Simulation summary

Q: What does r2SCAN with semicore states give for a Ga atom (bonded to 4 O at 1.81 to 1.92 Å) in amorphous InGaZnO4 (defect-free, quenched sample 1) (remark: such values missed their lab check; a learned potential made the glass)?
A: The ⁷¹Ga C_Q is 15.3 MHz.